Computed values

We ran r2SCAN on IrRuLaSi<sub>2</sub> (I-4m2) and found that its plasma frequency is 4.26 eV, its rms Fermi velocity is 5.13 ×10⁵ m/s, its resistivity times mean free path is 15.6 ×10⁻¹⁶ Ω m², its lowest plasma frequency is 3.37 eV, its highest plasma frequency is 5.62 eV and its resistivity times mean free path along best axis is 9.34 ×10⁻¹⁶ Ω m². We ran r2SCAN on CoMnB (Fmmm) and found that its plasma frequency is 3.11 eV, its rms Fermi velocity is 3.11 ×10⁵ m/s, its resistivity times mean free path is 16.5 ×10⁻¹⁶ Ω m², its lowest plasma frequency is 2.51 eV, its highest plasma frequency is 4.01 eV and its resistivity times mean free path along best axis is 10.2 ×10⁻¹⁶ Ω m².